Simulation summary

adsorbate-free Mo(110), C atom (in C3H7Si; bonded to 2 H, C and Si) of reacted Si(nPr)Cl3 (split into C3H7Si (on Mo) and 3 × Cl (on Mo)), coverage 0.89 per nm² / PBEsol ΔSCF on r2SCAN+rVV10 geometries (remark: its lab check passed, but had no case like this; other products may be lower) / core-level C 1s binding energy (from the Fermi level, calibrated to one measured line): 283.94 eV
clean tungsten (110) surface, reaction HfCp(OMe)3 → Hf(C5H5)(OMe)2* + OMe* (HfCp(OMe)3 = (cyclopentadienyl)trimethoxohafnium) at a full inhibitor layer of acetic acid (bound by AcOH → C2H3O2* + ½ H2; 7.4 per nm²), less one molecule per cell,, 1.48 nm² cell / optB88-vdW//r2SCAN+rVV10 (remark: not checked against measurements; from a constrained structure, not a true saddle; the inhibitors move aside, over an unknown barrier) / transition-state energy (relative to the separated reactants): 3.18 eV / activation barrier (from the adsorbed state): 3.67 eV / shift of the transition-state energy by the inhibitor (inhibited less uninhibited surface, each at its best site): 6.00 eV
monoclinic hafnia (P2$_{1}$/c, #14), H–N complex ($\mathrm{H_{i}}$–$\mathrm{N_{O}}$), charge -1, spin 1/2, on the O site with 3 Hf at a mean 2.08 Å, about C1 symmetry, nucleus: Hf with 6 O at 2.11 to 2.25 Å, 1 N at 2.15 Å and 1 H at 2.39 Å, with the most spin / PBEsol on HSE06 geometries (remark: this charge is never the stable one) / net spin on the atom (in its Voronoi cell): 0.197 electrons
clean Si(111)-2×2 with adatoms, band of the Si-B stretch of BH3 bonded to Si (mixed with the motion of the slab's own bonds; one mode per cell) at the reacting site after the step B2H6(g) → BH3* + BH3(g) (at an adatom and the nearest rest atom (bare Si and bare Si)), 1.5 nm² cell / PBEsol (remark: not checked against measurements; the product may have lower forms; rough, from few k-points) / infrared intensity (per cell, summed over both in-plane directions): 3.8 km/mol
Si-Si scission by F⁻(aq) (Si model cluster: Si(OH)F$_{2}$-SiH$_{3}$), 3 further explicit waters, etchant at 1 mol/L, an alternative to the lowest path found, associative path / PBE0-D3(BJ)/SMD//B3LYP-D4 (remark: this method missed its lab check) / Gibbs energy barrier at 25 °C (largest rise from the reactants or any minimum reached first): 72.9 kJ/mol
polar o-phase (Pca21) Hf$_{0.5}$Zr$_{0.5}$O$_{2}$ (011) film with 8 layers of metal ions and vacuum on both sides, polar axis c, Hf and Zr in alternate planes, with 1 × (Cl⁻ added on the positive face and H⁺ added on the negative face) per 37 Å² cell / r2SCAN+rVV10 (remark: not checked against measurements) / mean cation Bader charge in cation layer 1 (counted from the polarization's positive face): 2.60 e / mean cation Bader charge in cation layer 2 (counted from the polarization's positive face): 2.65 e / mean cation Bader charge in cation layer 3 (counted from the polarization's positive face): 2.66 e / mean cation Bader charge in cation layer 4 (counted from the polarization's positive face): 2.67 e / mean cation Bader charge in cation layer 5 (counted from the polarization's positive face): 2.67 e / mean cation Bader charge in cation layer 6 (counted from the polarization's positive face): 2.67 e
gaseous Si(OEt)⁻, triplet, anion of: ethoxosilicon / ωB97X-D3(BJ) / Si-O distance: 1.741 Å
Cl at the Σ5 (001) twist grain boundary in fcc Cu, 1.56 solute atoms per nm² / PBEsol (remark: the same calculation in r2SCAN missed its lab check) / segregation energy from its most stable site in bulk Cu (negative if bound) (most stable site): -0.80 eV
product-side complex on the gas-phase ligand-exchange pathway from WOCl$_{4}$ + Zn(C$_{2}$H$_{5}$)$_{2}$ to WO(C$_{2}$H$_{5}$)Cl$_{3}$ + Zn(C$_{2}$H$_{5}$)Cl, singlet / PW6B95-D3(BJ)//ωB97X-D3(BJ) (remark: not checked against measurements) / enthalpy at 298 K relative to the separated reactants: -134.1 kJ/mol
amorphous InGaZnO4 of low density (5.53 g/cm³), Zn atom (bonded to 4 O; 3.66 Å from the defect) at interstitial H (charge -1; as H on metal; nearest metals In at 1.7 Å, Ga at 2.9 Å, In at 2.9 Å, Ga at 3.4 Å and Ga at 3.5 Å) / r²SCAN (remark: not checked against measurements; a learned potential made the glass; usually not the lowest form at this charge; includes a lasting rearrangement of the glass; without the cell's charged background, about 0.2 eV higher per unit of positive charge; with the core hole its sign may differ) / initial-state Zn 1s binding-energy shift (relative to its element's mean in the defect-free film): -0.24 eV / initial-state Zn 1s binding-energy shift (relative to the same atom without the defect): -0.47 eV
amorphous In-Zn oxide (In:Zn = 1:2), O atom (bonded to 2 In and 2 Zn; 2.80 Å from the defect) at an O vacancy (charge +2; the missing O was bonded to 4 In; nearest metals In at 2.4 Å, In at 2.4 Å, In at 2.5 Å, In at 2.7 Å and Zn at 3.0 Å) / LAK on r2SCAN geometries (remark: such values missed their lab check; a learned potential made the glass; the structure isn't a minimum in HSE06) / quadrupole coupling C_Q of ¹⁷O: 2.65 MHz
amorphous In-Ga-Zn oxide (In:Ga:Zn = 5:1:6), O atom (neighbours In at 2.15 Å (which has 6 O), In at 2.17 Å (5 O), In at 2.22 Å (6 O), Zn at 2.34 Å (5 O)), defect-free, quenched sample 1, 1 eV broadening, energy scale calibrated to ZnO's measured peak / r2SCAN with a full core hole (remark: not checked against measurements; a learned potential made the glass) / peak cross-section of the O K-edge absorption (1st of 3 peaks): 1.06 Mb / peak cross-section of the O K-edge absorption (2nd of 3 peaks): 0.64 Mb / peak cross-section of the O K-edge absorption (3rd of 3 peaks): 0.63 Mb
dehydrated a-SiO$_{2}$ surface carrying free OH groups (1.4 per nm²) alongside strained, exposed Si atoms, B atom (in BCl2; bonded to 2 Cl, and to O of the surface) of reacted BCl3 (split into BCl2 (on O) and Cl (on Si)), coverage 0.69 per nm² / r2SCAN ΔSCF on r2SCAN+rVV10 geometries (remark: its lab check passed, but had no case like this; one small patch, and a learned potential made the glass; the surface is metastable, as it has a lower form; other products may be lower) / core-level B 1s binding energy (from the vacuum level of the adsorbate-free surface, calibrated to one measured line): 199.26 eV
rutile-type TiO$_{2}$ with 2 substitutional Al on the Ti sublattice and 1 vacancy on the O sublattice per 16-formula-unit cell, lowest arrangement found, (101) film clamped to the lattice of IrO2, space group Cm, the ideal rutile cell's axes, single domain at 0 K and fixed strain / r2SCAN+rVV10 with PBEsol's Born charges and ε∞ (remark: this method missed its lab check; the rutile cell can't hold a distortion that may lower it; a very soft mode makes the permittivity uncertain normal to the film; functionals give different space groups; for one orientation of the dopants; the cell is polar, so this may be a frozen ferroelectric's response; undoped rutile TiO2 comes out much too soft) / mean static permittivity: 251 / static permittivity normal to the film: 444 / static permittivity along a: 91.3 / static permittivity along b: 77.4 / static permittivity along c: 580
product complex of the gas-phase reaction Al(CH3CH(CH3)O)(CH3)2 + HOSiH2OSiH2OH → Al(OSiH2OSiH2OH)(CH3)2 + CH3CH(CH3)OH, singlet; path: proton relay through the neighboring OH; second reactant: a molecular model of a pair of neighbouring silanols; surface modeled: silica / PBE0-D3(BJ)//ωB97X-D3(BJ) (remark: not checked against measurements) / enthalpy at 298 K relative to the separated reactants: -159.8 kJ/mol
Cu substituted for W at the (211) twin boundary of C11b-type WSi$_{2}$, substituting on the most compressed W site, one solute atom per 0.85 nm² / r²SCAN (remark: not checked against measurements) / segregation energy from a substitutional site in bulk WSi2 (negative if bound): -0.63 eV
amorphous In-Ga-Zn oxide (In:Ga:Zn = 1:1:2), In atom (bonded to 5 O at 2.04 to 2.20 Å) (the higher in coupling of 2 such), defect-free, quenched sample 5 / LAK on r2SCAN geometries (remark: such values missed their lab check, which had only other elements; a learned potential made the glass) / quadrupole coupling C_Q of ¹¹⁵In: 225 MHz
adsorbed CCHCHCCCHO on Rh(211) / RPBE//rev-vdW-DF2 (remark: the same calculation in rev-vdW-DF2 missed its lab check) / formation energy (against CH4(g), H2O(g) and H2(g)): 8.70 eV
C54 titanium disilicide, Si-site vacancy / PBEsol (remark: not checked against measurements) / lowest principal value of the elastic dipole (positive if it expands the crystal): -2.4 eV / middle principal value of the elastic dipole (positive if it expands the crystal): -1.7 eV / highest principal value of the elastic dipole (positive if it expands the crystal): 1.5 eV
native copper oxide modeled as Cu$_{2}$O(100) with 5.6 bridging OH nm⁻², reaction O-H* + MoCl5 → O-MoCl4* + HCl at a full inhibitor layer of aniline (bound by aniline + OH* → C6H6N* + H2O; 4.2 per nm²), 1.43 nm² cell, gas at 10 Pa / transition-state theory on optB88-vdW//r2SCAN+rVV10 (remark: not checked against measurements; the adsorbed precursor is ionized, so this holds only at about one per cell; with estimated vibrations) / log10 of the net rate per site in s⁻¹, ignoring competing reactions (250 °C): -13.1 / log10 of the net rate per site in s⁻¹, ignoring competing reactions (400 °C): -10.2 / log10 of the net rate per site in s⁻¹, ignoring competing reactions (550 °C): -8.3
gas-phase dissociative electron attachment e⁻ + AlMeI → AlI⁻ + CH3 / PBE0-D3(BJ)//ωB97X-D3(BJ) (remark: not checked against measurements) / thermochemical threshold energy at 0 K: 1.03 eV
electron-induced heterolytic cleavage SF$_{3}$Br → SF$_{2}$Br⁺ + F⁻ in the gas phase / r2SCAN-D4//ωB97X-D3(BJ) (remark: not checked against measurements) / thermochemical threshold energy at 0 K: 8.56 eV
ZrO$_{2}$ in the antipolar Pbca structure, dual-substituted on the cation sublattice with 12.5% Gd and 12.5% Ta, stress-free, one quasi-random Zr24Gd4Ta4O64 cell / PBEsol (remark: not checked against measurements) / shortest edge of the pseudocubic cell: 5.048 Å / middle edge of the pseudocubic cell: 5.099 Å / longest edge of the pseudocubic cell: 5.260 Å
bare TiN(100), reaction Ru(EtCp)(dmpd) → Ru(dmpd)* + EtCp* (Ru(EtCp)(dmpd) = (2,4-dimethylpentadienyl)(ethylcyclopentadienyl)ruthenium) at a full inhibitor layer of pyridine (bound by pyridine → C5H4N* + ½ H2; 4.5 per nm²), less one molecule per cell,, 1.78 nm² cell / r2SCAN+rVV10 (remark: not checked against measurements; from a constrained structure, not a true saddle; its electronic state is in doubt) / activation barrier (from the adsorbed state): 6.31 eV
tetragonal niobium trialuminide (I4/mmm, #139), F trapped at a vacancy of Nb, F next to 2 Al, including the vacancy's formation, F taken from F2 gas, removed Nb referred to the pure element / r2SCAN+rVV10 on rescaled r2SCAN geometries (remark: not checked against measurements) / solution energy (without zero-point energy): -0.32 eV / solution energy (with zero-point energy from r2SCAN): -0.31 eV
near-interfacial V_O defect with one N atom added, a-HfO$_{2}$ on a-In$_{3}$GaZn$_{2}$O$_{8}$, 6.4 Å into the amorphous In3GaZn2O8 from interface 1 / r²SCAN (remark: one site in one model; a lower structure may be missing; not checked against measurements) / binding energy (positive if bound) relative to a free N atom (Fermi level at the CBM of amorphous In3GaZn2O8): 2.51 eV
the gas-phase dissociative electron attachment e⁻ + PH(NH2) → P(NH2)⁻ + H / PBE0-D3(BJ)//ωB97X-D3(BJ) (remark: not checked against measurements; a structure keeps a stray imaginary mode) / thermochemical threshold energy at 0 K: 2.64 eV
β-ZrF$_{4}$(100) surface, top Zr atom (originally bonded to 6 F) carrying 2 NH2 (the surface has 2 F fewer), 1.54 nm² cell / r2SCAN+rVV10 (remark: a state may be metastable) / Bader charge of the Zr atom: 2.79 e / total Bader charge of the ligands: -1.12 e / outward displacement of the Zr atom: 0.04 Å / length of the Zr atom's shortest bond to the surface: 2.08 Å / number of the Zr atom's remaining bonds to the surface: 3
SiGe (space group F-43m) doped with 7.3×10²⁰ cm⁻³ B occupying 3.12% of the Si sublattice, ordered alloy, periodic array of neutral dopants, at the undoped r2SCAN lattice, no spin-orbit coupling / HSE06 on r2SCAN geometries (remark: this method missed its lab check) / calculated change in the band gap (undoped host with as many holes in jellium): -0.006 eV / optical effective mass (undoped host with as many holes in jellium): 0.321 m_e / unscreened plasma energy (undoped host with as many holes in jellium): 1.77 eV
gas-phase reaction WOBr4 → WBr4 + O / ωB97M-V//PBE0-D3(BJ) (remark: not checked against measurements; unsure, as CCSD(T) disagrees) / reaction enthalpy at 298 K: 539.0 kJ/mol
the gas-phase ion-pair formation e⁻ + YMeCl2 → YCl2⁺ + CH3⁻ + e⁻ / CCSD(T)//ωB97X-D3(BJ) (remark: not checked against measurements) / thermochemical threshold energy at 0 K: 9.48 eV
amorphous Si3N4 with 4.3 NH2 and 4.3 NH per nm², carrying the product of Mo(cht)(CO)3 → Mo(cht)(CO)2* + CO, reaction Mo(cht)(CO)2* + H2 → MoH(CO)2(cht·H)*, 1.16 nm² cell, gas at 10 Pa / transition-state theory on HSE06-D3(BJ)//r2SCAN+rVV10 (remark: not checked against measurements; a lower path may exist; its edge-sharing tetrahedra may be unusually reactive; one patch of a glass that a learned potential made; the slab has a lower form) / log10 of the rate constant of the reaction from the adsorbed state in s⁻¹ (250 °C): -0.1